Calculated properties

Crystal & Symmetry & Theory & Result \\
\hline
NiCl$_2$·2H$_2$O & #12 & r2SCAN+U+rVV10 & conduction-band density-of-states effective mass 6.7 m₀; effective density of states in the conduction band at 300 K 4.3e+20 cm⁻³; spacing of the two lowest conduction bands in the spin channel of the CBM 0.55 eV; hole effective mass 1.5 m₀; hole density-of-states effective mass 6.5 m₀; effective valence band density of states (300 K) 4.2e+20 cm⁻³ \\
Ag$_2$AlMgSr & #119 & DFT-r2SCAN & K$_0$ 53 GPa \\